{"compound": "Hf4VCrN4", "space_group": "Cm, No. 8", "method": "PBEsol", "electronic density of states near the Fermi level (within about 0.2 eV) [states/eV per atom]": 0.432}
{"compound": "V2WSiGe5", "space_group": "P1", "method": "r2SCAN", "electronic density of states near the Fermi level (within about 0.2 eV) [states/eV per atom]": 0.440}
{"compound": "YCrPt6", "space_group": "P4/mmm, No. 123", "method": "LDA", "electronic density of states near the Fermi level (within about 0.2 eV) [states/eV per atom]": 1.094, "near-EF spin polarization [%]": 52.14, "Hill-averaged shear modulus GH [GPa]": 88.63, "Young's modulus E in the Hill approximation [GPa]": 236.8, "elastic modulus C11 [GPa]": 320.0, "elastic modulus C12 [GPa]": 212.7}
{"compound": "TaMoS2Te2", "space_group": "R3m, No. 160", "method": "LDA", "electronic density of states near the Fermi level (within about 0.2 eV) [states/eV per atom]": 0.572}
{"compound": "MnFe2CoNi2", "space_group": "Pmmm", "method": "r2SCAN", "electronic density of states near the Fermi level (within about 0.2 eV) [states/eV per atom]": 0.672, "near-EF spin polarization [%]": -62.31, "largest local magnetic moment (spin contribution) [Bohr magnetons]": 3.586}
{"compound": "CsCl-type VRu", "system": "pressurized to 4 GPa", "method": "MS-PBEl", "electronic density of states near the Fermi level (within about 0.2 eV) [states/eV per atom]": 1.545, "Fermi-surface average of vF [10⁵ m/s]": 3.269}
{"compound": "L12 PtNi3", "space_group": "Pm-3m", "method": "WC", "electronic density of states near the Fermi level (within about 0.2 eV) [states/eV per atom]": 1.611, "Fermi-surface average of vF [10⁵ m/s]": 2.576, "near-EF spin polarization [%]": -60.80, "largest local magnetic moment (spin contribution) [Bohr magnetons]": 0.707, "E_MCA (positive: easy axis, negative: easy plane) [meV atom⁻¹]": 0.000, "magnetocrystalline anisotropy energy per unit volume (positive values favor an easy axis) [MJ/m³]": 0.000}
{"compound": "BaNiSn2", "space_group": "Cmcm", "method": "LDA", "electronic density of states near the Fermi level (within about 0.2 eV) [states/eV per atom]": 0.585}
{"compound": "TiNi2Zn", "space_group": "P4/mmm", "method": "r2SCAN", "electronic density of states near the Fermi level (within about 0.2 eV) [states/eV per atom]": 0.761, "Fermi-surface average of vF [10⁵ m/s]": 3.257, "Hill-averaged shear modulus GH [GPa]": 56.15, "Young's modulus E in the Hill approximation [GPa]": 151.5, "elastic modulus C11 [GPa]": 205.2, "elastic modulus C12 [GPa]": 160.2}
{"compound": "YMnFeGe2", "space_group": "I-4m2", "method": "LDA", "electronic density of states near the Fermi level (within about 0.2 eV) [states/eV per atom]": 0.513, "near-EF spin polarization [%]": -17.41, "largest local magnetic moment (spin contribution) [Bohr magnetons]": 2.093, "E_MCA (positive: easy axis, negative: easy plane) [meV atom⁻¹]": 0.094, "magnetocrystalline anisotropy energy per unit volume (positive values favor an easy axis) [MJ/m³]": 0.985, "orbital moment m_orb of the most strongly magnetic element [Bohr magnetons]": 0.028}
{"compound": "AlTaNi2", "space_group": "P4/mmm, No. 123", "method": "r2SCAN", "electronic density of states near the Fermi level (within about 0.2 eV) [states/eV per atom]": 0.635, "Fermi-surface average of vF [10⁵ m/s]": 5.057, "Hill-averaged shear modulus GH [GPa]": 85.02, "Young's modulus E in the Hill approximation [GPa]": 223.6, "elastic modulus C11 [GPa]": 266.8, "elastic modulus C12 [GPa]": 174.3}
{"compound": "Au4Zn2Al", "space_group": "I4/mmm, No. 139", "system": "+2.4% biaxial strain in (001), no Poisson relaxation", "method": "AM05", "remark": "doubtful: it relaxed to a cell whose proportions differ from the given one's by over 8%", "electronic density of states near the Fermi level (within about 0.2 eV) [states/eV per atom]": 0.304, "strain energy per atom [meV atom⁻¹]": 15.98, "direction-averaged in-plane stress σip (positive for tension) [GPa]": 6.032}